DFT results

Task: estimate the r2SCAN result for the yttrium chromium oxide Y3Cr5O12 (Ia-3d).
Answer: lowest optical-branch frequency at the BZ center (negative for an imaginary mode) -420.7 cm-1

Q: What does MACE-MPA-0 (machine-learned potential) give for Ba3NbO5 (Immm)?
A: The lowest optical-branch frequency at the BZ center (negative for an imaginary mode) is -44.51 cm-1.

Task: estimate the MACE-MPA-0 (machine-learned potential) result for the lead copper platinum oxide PbCuPt2O6 (Cmmm).
Answer: lowest optical-branch frequency at the BZ center (negative for an imaginary mode) 68.65 cm-1

Task: estimate the HSE06+D3 result for α-KrF2 (I4/mmm) (at 4 GPa).
Answer: lowest optical-branch frequency at the BZ center (negative for an imaginary mode) 180.0 cm-1

Task: estimate the MACE-MPA-0 (machine-learned potential) result for Nb8Ta intermetallic (I4/mmm).
Answer: lowest optical-branch frequency at the BZ center (negative for an imaginary mode) 88.40 cm-1

Task: estimate the PET-MAD-S 1.6 (machine-learned potential) result for BaPdP2 (Cmcm).
Answer: lowest optical-branch frequency at the BZ center (negative for an imaginary mode) -215.6 cm-1

Task: estimate the PBEsol result for Ag2CoNiAl4 intermetallic (P4mm).
Answer: lowest optical-branch frequency at the BZ center (negative for an imaginary mode) 61.82 cm-1

Q: What does PET-OMAD-S+D3(BJ) (machine-learned potential) give for Ga5Al2As5Sb2 (R3m)?
A: The lowest optical-branch frequency at the BZ center (negative for an imaginary mode) is 29.87 cm-1.

Task: estimate the PET-MAD-S 1.6+D3(BJ) (machine-learned potential) result for AsCl3 (R-3) (at 8 GPa).
Answer: lowest optical-branch frequency at the BZ center (negative for an imaginary mode) 89.49 cm-1

Task: estimate the BEEF-vdW result for Cs2UO2Br4 (C2/m).
Answer: lowest optical-branch frequency at the BZ center (negative for an imaginary mode) 28.44 cm-1

Q: What does PBEsol give for CsCl-type HfRu (+3% uniaxial strain along [111], other dimensions held)?
A: The lowest optical-branch frequency at the BZ center (negative for an imaginary mode) is 151.8 cm-1.

Task: estimate the PET-OMat-S (machine-learned potential) result for Lu4FeZn3 (P4/mmm).
Answer: lowest optical-branch frequency at the BZ center (negative for an imaginary mode) 40.04 cm-1